Q: What does r²SCAN+rVV10 give for a surface N atom (bonded to 2 H and Al, and to Hf of the adsorbate; donating 2 H bonds to N; 0.1 Å above the adsorbate-free surface's top heavy atom) beside intact adsorbed Hf(NMe2)4 on AlN(10-10), with one NH2 on each top Al and one H on each top N (coverage 1.08 per nm²)?
A: The interatomic distance between bonded N and H atoms is 1.02 Å, the interatomic distance between bonded N and Al atoms is 1.88 Å, the N(surface)-Hf(adsorbate) bond distance is 2.64 Å and the H···N length of the shortest donated hydrogen bond is 2.33 Å.

Task: estimate the r²SCAN+rVV10 result for a Si atom (in Cl3Si; bonded to 3 Cl, and to O of the surface) of reacted SiCl4 (split into Cl3Si (on La and O) and Cl (on La)) on bare hexagonal La2O3(0001) (coverage 0.83 per nm²) (remark: other products may be lower).
Answer: interatomic distance between bonded Si and Cl atoms 2.04 Å, Si–O bond length to the surface 1.59 Å and vertical offset Δz from the highest non-H atom of the pre-adsorption surface 2.2 Å

Task: estimate the HSE06 hybrid DFT result for Zr-site Cr in baddeleyite (zirconia) (charge 0, spin 1, about C1 symmetry, nucleus: O with 3 Zr at 2.06 to 2.15 Å, 2.8 Å from the atom with the most spin).
Answer: principal component of A(¹⁷O) with the smallest absolute value -1.22 MHz, intermediate-magnitude principal value of the ¹⁷O hyperfine tensor -1.46 MHz, largest-magnitude principal value of the ¹⁷O hyperfine tensor -4.59 MHz and core-polarization contribution to the ¹⁷O isotropic hyperfine coupling constant 0.43 MHz

Task: estimate the binary-encounter-Bethe (BEB) theory on G0W0 levels//ωB97X-D3(BJ) result for gaseous W(NtBu)2(NMe2) (name: bis(tert-butylimido)(dimethylamido)tungsten) (remark: not checked against measurements).
Answer: σ_max (total electron-impact ionization) 43.3 Å² and incident electron energy at maximum ionization cross section 72 eV

Q: What does r2SCAN meta-GGA give for P-site In in hexagonal molybdenum phosphide [P6̄m2]?
A: The QTAIM atomic charge q(In) is 0.08 e, the local magnetic moment on In is 0 μ_B, the relaxation volume is 9.5 Å^3, the shortest indium-molybdenum distance is 2.61 Å and the shortest indium-phosphorus distance is 3.12 Å.

Task: estimate the HSE06 on r²SCAN geometries result for an In atom (bonded to 6 O; 2.84 Å from the defect) at interstitial H (charge +1; as a hydroxyl; nearest metals Ga at 2.6 Å, In at 2.7 Å, In at 2.8 Å, In at 2.8 Å and Ga at 3.1 Å) in amorphous oxide of In and Ga in the atomic ratio 2:1 (remark: such values missed their lab check, which had only other elements; a learned potential made the glass).
Answer: C_Q (e²qQ/h) of ¹¹⁵In 177 MHz

Q: What does LAK on r²SCAN geometries give for an In atom (bonded to 6 O; 3.20 Å from the defect) at interstitial H (charge +1; as a hydroxyl; nearest metals In at 2.5 Å, In at 2.5 Å, Ga at 2.5 Å, Ga at 2.5 Å and In at 2.9 Å) in a-InGaZnO (In:Ga:Zn = 2:1:1) (remark: such values missed their lab check, which had only other elements; a learned potential made the glass; the sign means little, as η is near 1)?
A: The C_Q (e²qQ/h) of ¹¹⁵In is 195 MHz.

Q: What does r2SCAN meta-GGA give for an O monovacancy next to O-site N in hafnon (hafnium silicate) (charge +3, C1 symmetry, local vibrational mode: the highest of 2, an asymmetric O-N-Si stretch, in a phonon gap) (remark: its lab check passed, but had no case like this)?
A: The harmonic ¹⁴N → ¹⁵N isotope shift for the defect N atom is -6.2 cm^-1 and the harmonic isotopic shift on replacing ¹⁶O with ¹⁸O at a site 1.57 Å from the defect's N is -28.5 cm^-1.

Q: What does harmonic transition-state theory on optB88-vdW//rev-vdW-DF2 give for the reaction of adsorbed BH₃ with adsorbed I to give adsorbed BH₂ and adsorbed HI on Mo(321) pre-covered with 6.3 I atoms per nm² (periodic surface cell of 1.11 square nanometres) (remark: the same calculation in rev-vdW-DF2 missed its lab check on clean surfaces' barriers; the barrier may be too high, as the path starts above the reactants' lowest state; the layer rearranges into a higher form than its reference, and a lower one may exist)?
A: The log10 of the forward rate constant in s⁻¹ at 200 °C, per site at unit coverages is -9.8, the log10 of the forward rate constant in s⁻¹ at 300 °C, per site at unit coverages is -5.7 and the log10 of the forward rate constant in s⁻¹ at 400 °C, per site at unit coverages is -2.8.

Task: estimate the r2SCAN meta-GGA result for an added O atom (bonded to 6 Ti at 2.17 to 2.21 Å; 4.2 Å into the electrode from the electrode's outer plane) at O on N's site (4.2 Å into the electrode from the electrode's outer plane) in a stack of amorphous HfO2 between TiN(001) electrodes (remark: one small model of the interface; the stack has a lower, rebuilt form).
Answer: ground-state Bader charge of O -1.46 e

Q: What does r²SCAN+rVV10 give for the reaction Ge-S + H2S → Ge-SH + H-S of one molecule with one Ge-S bond in amorphous-phase GeS₂ (site selected as typical, Ge–S distance 2.22 Å, first shell of 4 S for the attacked Ge and 2 Ge for the leaving S, Ge–S–Ge = 106°) (remark: a learned potential made the glass)?
A: The zero-point contribution to the precursor-state energy (referenced to the gas-phase molecule and pristine glass) is 0.07 eV, the ΔE_ZPE at the TS (vs. free gas + empty glass) is -0.03 eV and the zero-point contribution to the energy of reaction (referenced to the isolated molecule and pristine glass) is 0.07 eV.

Task: estimate the r²SCAN+rVV10//rev-vdW-DF2 result for the reaction SiBr2N(CH3)2* → SiBrN(CH3)2* + Br* on Sc/Si-terminated ScSi(010) (axes c < a < b) (remark: the same calculation in rev-vdW-DF2 missed its lab check; a reactant or product has no intact minimum; further bonds break past the saddle).
Answer: activation barrier relative to the adsorbed reactant 0.17 eV

Task: estimate the ωB97X-D3(BJ) result for the transition state of the gas-phase protolysis Ti(NH2)2Br2 + NH3 → Ti(NH2)3Br + HBr (singlet path).
Answer: r(Ti–Br) for the bond being broken 4.07 Å, Mayer bond index of the breaking Ti···Br bond 0.05, r(H–N) for the bond being broken 1.58 Å, Mayer bond index of the breaking H···N bond 0.20, Ti-N distance (forming bond) 1.94 Å and Mayer bond order of the developing titanium–nitrogen bond 0.93

Task: estimate the DFT (PBEsol) result for Hf₀.₅Zr₀.₅O₂ (polar orthorhombic, No. 29) doped with Sc on 6.25% of cation sites and H on 3.12% of anion sites (all stresses relaxed to zero, one SQS model Hf₁₅Zr₁₅Sc₂O₆₂H₂, homogeneous (not domain-wall) switching with polar and spacer layers swapped) (remark: not checked against measurements; another path to the same state is lower).
Answer: activation barrier for ferroelectric switching 106.8 meV per formula unit

Task: estimate the ωB97M-V//ωB97X-D3(BJ) result for the gas-phase dissociative ionization e⁻ + BH(iPr)2 → BH(iPr)⁺ (rearranged) + iPr + 2 e⁻ (remark: not checked against measurements).
Answer: thermochemical threshold at 0 K 10.66 eV

Task: estimate the HSE06 hybrid DFT result for O_i near the a-Al₂O₃/a-SiO₂ interface (distance to interface 2 = 5.5 Å, in a-Al₂O₃, CN(O) = 1 at q = +2, CN(Al) = 2 at q = -2) (remark: one site in one model; includes a wider rearrangement of the stack; not converged with the cell's size; this method missed its lab check).
Answer: E_t − E_v (+1/0), a-Al₂O₃ 1.61 eV, (+1/0) charge transition level below the CBM of amorphous Al₂O₃ 3.83 eV, E_t − E_v (+1/0), a-SiO₂ 2.10 eV and (+1/0) charge transition level below the CBM of amorphous SiO₂ 5.37 eV